{"compound": "HfSi2N4", "space_group": "No. 11", "method": "HSE06@PBE", "theoretical band gap [eV]": 3.58}